Crystal	Symmetry	Case	Method	Remark	Result	expt.
Li9NTe3	Pm-3m	-	PET-OMat-S (machine-learned potential)	without LO-TO splitting	highest-frequency Γ mode without LO–TO splitting 478 cm^-1	-
Rb6Te2SeS	P3	-	r2SCAN	without LO-TO splitting	highest-frequency Γ mode without LO–TO splitting 361 cm^-1	-
rock-salt zinc(II) oxide	Fm-3m, No. 225	uniaxially strained by +1.5% along [001]	LDA	-	calculated band gap 1.1 eV	unstrained ZnO (hexagonal (C6v)): band gap 3.44 eV (single crystal, direct)
Mg3Au2In	P4/mmm, No. 123	-	SG4	-	compression modulus 70 GPa	-